Calculated properties

Hf6In2N in P-3m1; GGA-PBEsol; volume per atom: 19.0 A^3/atom